Calculated properties

Q: What does HSE06 hybrid DFT give for a carbon interstitial defect in baddeleyite (ZrO2) (remark: a lower state may be missing; the host's gap may be too narrow; this method missed its lab check)?
A: The E(+2/-2) - E_VBM is 3.63 eV and the E_CBM - E(+2/-2) is 1.66 eV.

Q: What does rev-vdW-DF2 give for dissociation of adsorbed N2H4 into 2 adsorbed NH2 on Ru(0001) at a Cl precoverage of 5.9 nm⁻² (cell cross-section 1.02 nm^2) (remark: this method missed its lab check on clean surfaces' barriers; any barrier to entering the layer is left out)?
A: The ETS relative to the gas-phase reactant is -1.33 eV.

Task: estimate the r2SCAN on r2SCAN+rVV10 geometries result for a C atom (in C8H10O2Ru; bonded to 3 H and C; one of 2 alike) of the adsorbed product of the step Ru(dmbd)(CO)3 → Ru(dmbd)(CO)2* + CO* (dmbd = 2,3-dimethylbutadiene) on bare W(110) (coverage 0.88 per nm²) (remark: the product may have lower forms).
Answer: Bader atomic charge q(C) in the electronic ground state 0.05 e, Bader charge on C in the core-hole state, including the charge of the hole -1.14 e and core-hole-induced increase in the adsorbate's Bader electron count (overestimates CT) 0.68

Task: estimate the DD-PBE0 on r2SCAN+rVV10 geometries result for halite-structure MgO with 4 Al and 2 vacancies on the Mg sublattice per 16 formula units (lowest-energy configuration found, relaxed to zero stress, space group C2/m) (remark: not checked against measurements).
Answer: calculated band gap 8.35 eV

Task: estimate the r2SCAN ΔSCF on r2SCAN+rVV10 geometries result for an F atom (in C4F6; bonded to C; F-C 1.36 Å; one of 4 alike) of reacted hexafluorobutadiene (inserted into a surface Si-O bond) on SiO2 (amorphous, dried, strained and exposed Si, free OH: 1.4/nm²) (surface concentration Γ = 0.69 nm⁻²) (remark: not checked against measurements; one small patch, and a learned potential made the glass; the surface is metastable, as it has a lower form; other products may be lower).
Answer: core-level F 1s binding-energy shift (relative to F bonded to C in gaseous C4F6, a weighted mean over 6 such atoms) -1.09 eV, initial-state part of the F 1s shift (relative to F bonded to C in gaseous C4F6, a weighted mean over 6 such atoms) -0.27 eV and final-state (screening) part of the F 1s shift (relative to F bonded to C in gaseous C4F6, a weighted mean over 6 such atoms) -0.82 eV

Q: What does LAK on r2SCAN+rVV10 geometries give for 2H-MoSe2 (P63/mmc) with a substitutional S_Se density of 3.2×10²⁰ cm⁻³ (1% of the Se sublattice) (layered bulk crystal, periodic neutral dopants, pristine r2SCAN+rVV10 cell, no SOC) (remark: not checked against measurements)?
A: The CB velocity ratio (doped/undoped, corrected for zone folding, at the EF expected for 1 e⁻ per dopant) is 0.99, the fraction of spectral weight remaining in the unfolded conduction band at the one-electron-per-dopant filling level is 100 %, the S-derived fraction of the conduction band (CB) at the nominal Fermi level for one electron per impurity is 0.2 % and the projection of the pristine host conduction band onto the atom the dopant replaces, at the Fermi energy assuming one electron per dopant is 0.2 %.

Q: What does ωB97M-V/C-PCM//B3LYP-D4 give for the aqueous oxidation of the Si-Ge bond of SiF3-Ge(SiH3)3 (a cluster model of SiGe) by HO2⁻ (3 further explicit waters, etchant at 1 mol/L, multistep oxidation) (remark: this method missed its lab check; ωB97M-V's barriers for Ge and SiGe are far above those from measured etch rates)?
A: The effective activation Gibbs energy at 25 °C (maximum rise above the lowest preceding minimum, reactants included) is 35.7 kJ/mol and the log10 of the reaction rate per bond in 1/s from the Eyring equation at 25 °C with 1 M etchant is 6.5.

Q: What does HSE06 hybrid DFT give for silicon substituting for hafnium complexed with aluminum substituting for hafnium in HfO2 (#29) (charge 0, spin 1/2, about C1 symmetry, nucleus: Hf with 7 O at 2.05 to 2.41 Å, 2.41 Å from the atom with the most spin) (remark: a lower, rearranged state exists; the electron may be partly the host's own; the isotropic part lacks core polarization)?
A: The ¹⁷⁷Hf isotropic hyperfine parameter a_iso is -9.44 MHz and the dipolar ¹⁷⁷Hf hyperfine coupling constant T (A∥ = a_iso + 2T) is -0.49 MHz.

Task: estimate the optB86b-vdW on r2SCAN geometries result for niobium diffusing interstitially in Ta2AlC (#194) (remark: not checked against measurements).
Answer: in-plane migration barrier, (001) plane 1.18 eV, upper bound on the 3D migration barrier 6.59 eV and formation energy of the highest transition state for Nb migration, referenced to bulk Nb 3.95 eV

Task: estimate the rev-vdW-DF2 result for the band of the symmetric B-H stretch of BH2 bonded to B (one mode per cell) at the reacting site after the step Si-H* + B2H6 → Si-B2H5* + H2 on H–Si(100)(2×1) with one Si–H bond per dimer atom (supercell cross-section 1.2 nm²) (remark: not checked against measurements; the product may have lower forms).
Answer: surface-normal component of the infrared intensity per cell 0.6 km/mol

Q: What does DFT-LDA give for wurtzite-structure GaN containing 25 at.% beryllium and 25 at.% germanium relative to total cations (unstressed single-domain crystal, disorder represented by a single Ga24Be12Ge12N48 quasirandom cell) (remark: the same calculation in r2SCAN+rVV10 missed its lab check)?
A: The piezoelectric coefficient d33 is 1.9 pm/V, the piezoelectric coefficient d31 is -1.0 pm/V, the piezoelectric coefficient d15 is -2.1 pm/V and the effective piezoelectric coefficient d33,f of a clamped film along c is 1.49 pm/V.

Q: What does r2SCAN meta-GGA give for an In atom (neighbours O at 2.09, 2.13, 2.14, 2.21, 2.22 and 2.51 Å; nearest metal Zn at 2.89 Å; 5.32 Å from the defect) at an O vacancy holding one H (charge 0; as H on metal; the missing O was bonded to 2 In and 1 Ga; nearest metals Ga at 1.6 Å, In at 1.7 Å, Ga at 3.3 Å, In at 3.4 Å and Zn at 3.5 Å) in amorphous In-Ga-Zn-O (In:Ga:Zn = 2:1:2) (remark: not checked against measurements; a learned potential made the glass; it may ionize in a larger cell; this method's Ga and In couplings were 30 to 70% too small in two measured radicals; the isotropic part lacks core polarization; this form is never the stable one in HSE06)?
A: The A_iso(¹¹⁵In) is 105 MHz, the smallest-magnitude principal value of the ¹¹⁵In hyperfine tensor is 103 MHz, the principal hyperfine parameter Aii of ¹¹⁵In (second largest in magnitude) is 103 MHz and the ¹¹⁵In hyperfine interaction along the principal axis of strongest coupling is 107 MHz.

Task: estimate the HSE06 hybrid DFT result for an oxygen vacancy complexed with beryllium substituting for gallium in beta-Ga2O3 (#12) (CN(Ga site) = 4 O at 1.84 Å on average, CN(O site) = 3 Ga at 1.91 Å on average, total moment 1 μ_B in the 0 charge state and 0 μ_B in the -1 charge state, using the metastable structure of the -1 charge state) (remark: one charge is never the lowest (negative U)).
Answer: E(0/-1) - E_VBM 3.79 eV and E_CBM - E(0/-1) 0.42 eV

Task: estimate the DD-PBE0 on HSE06 geometries result for molybdenum substituting for indium in bixbyite In2O3 (#206) (charge +1, spin 1, on the In site with 6 O at a mean 2.19 Å, about C2 symmetry, nucleus: In with 6 O at 2.17 to 2.27 Å, 3.38 Å from the atom with the most spin, mean of 2 alike).
Answer: NQCC of ¹¹⁵In 177 MHz and local spin population from Voronoi analysis 0.009 electrons

Q: What does r2SCAN-D4//ωB97X-D3(BJ) give for the gas-phase abstraction WH2Cp2 + Br → WHCp2 + HBr (remark: the same calculation in ωB97M-V missed its lab check on transition metals' reaction enthalpies; strong spin-orbit coupling is left out)?
A: The 298 K reaction enthalpy is -64.1 kJ/mol.

Task: estimate the PBEsol on HSE06 geometries result for nitrogen substituting for oxygen complexed with magnesium substituting for aluminum in theta-Al2O3 (#12) (charge +1, spin 1/2, on the O site with 3 Al at a mean 1.83 Å and the Al site with 6 O at a mean 1.93 Å, about C1 symmetry, nucleus: Mg with 5 O at 1.94 to 2.08 Å, part of the defect, 2.75 Å from the atom with the most spin).
Answer: ²⁵Mg nuclear quadrupole coupling constant 14.3 MHz and local spin population from Voronoi analysis 0.010 electrons

Q: What does r2SCAN molecular dynamics give for the recoil ejection of H from the surface of AlN(0001) with OH on three in four of the top Al atoms and H2O on the rest (one trajectory with 6.205 eV imparted along the outward normal to the topmost atom, H, held to the surface by 1 H-O bond, 1.00 nm² surface cell at 0 K)?
A: The height gained by the hydrogen atom after 1.64 fs is 0.53 angstrom, the height gained by the hydrogen atom after 3.81 fs is 1.03 angstrom, the height gained by the hydrogen atom after 8.42 fs is 1.55 angstrom, the height gained by the hydrogen atom after 15.3 fs is 2.06 angstrom, the height gained by the hydrogen atom after 21.46 fs is 2.51 angstrom and the height gained by the hydrogen atom after 28.45 fs is 3.01 angstrom.

Q: What does r2SCAN+rVV10 give for a shorted FeCAP made of (001)-oriented Pca21 Hf0.5Zr0.5O2 and Mo(110) electrodes (8 cation planes thick, ordered alloy, bcc Mo strained to fit the film, abrupt single-domain model, polarization counted from cubic fluorite, with Pt in place of the metal of the electrode's first plane at its top interface, polarized away from the top interface, at the interface that the polarization points toward) (remark: not checked against measurements; an electrode reconstructed; the film reconstructed here)?
A: The number of contacts per unit area between film Zr and electrode Mo atoms is 13.9 per nm², the minimum distance between Zr in the film and Mo in the electrode is 2.81 angstrom and the mean contact distance d(Zr_film–Mo_electrode) is 3.20 angstrom.

Task: estimate the HISS result for N-for-O substitution near the SiO2/Si3N4 interface (2-coordinated site (all Si) in amorphous SiO2, 5.2 Å away from interface 2) (remark: one site in one model; not converged with the cell's size; the same calculation in HSE06 missed its lab check).
Answer: 0/-1 CTL referenced to the VBM of amorphous Si3N4 1.60 eV

Q: What does r2SCAN+rVV10 give for the clean Cu(110) surface with adsorbed CH3CO2H (molecularly adsorbed at 0.93 per nm²)?
A: The adsorbate net charge from Bader analysis is -0.04 e and the Δφ upon adsorption is -0.85 eV.

Q: What does DFT (PBEsol) give for Al substituted on the Ni sublattice at the Si-terminated NiSi2(111) ‖ Ta-terminated WC-type TaN(0001) coincidence interface (area per solute 0.88 nm², supercell with 7:12 surface cells, rotation angle 10.9°, in-plane strains in TaN of -1% and -1%) (remark: not checked against measurements; an idealized interface, with no sites tried inside the TaN)?
A: The ΔE_seg for the lowest-energy segregation site, bulk NiSi2 substitutional reference (negative = attractive) is -1.30 eV.

Task: estimate the DFT (PBEsol) result for Fe_3 on monolayer h-BN (lowest-energy structure found, unreacted with the surface) (remark: the same calculation in r2SCAN+rVV10 missed its lab check).
Answer: Eb = [n E_adatom/slab − E_cluster/slab − (n − 1) E_slab]/n 1.95 eV, single-atom removal energy, referenced to an isolated adatom on the surface 3.22 eV, formation energy per atom relative to the bulk metal 3.14 eV and average energy per atom needed to remove all atoms of the cluster from the surface to vacuum as free atoms 2.52 eV

Q: What does HSE06-D3(BJ)//r2SCAN+rVV10 give for the reaction Sn* + CH3SH(g) → Sn(SCH3)* + H* (on O) at a top Sn atom (originally bonded to 5 O) on clean rutile SnO2(110) surface (1.29 nm^2 surface supercell) (remark: not checked against measurements; sensitive to the slab's thickness)?
A: The reaction energy of ligand uptake is -2.42 eV.

Q: What does HSE06 hybrid DFT give for interstitial P in ScAl7N8 (Cm) (an ordered alloy, with the pure elements as reservoirs) (remark: a lower state may be missing; the guest may have taken a host atom's site; not checked against measurements)?
A: The formation energy at the VBM for charge state -3 is 19.08 eV.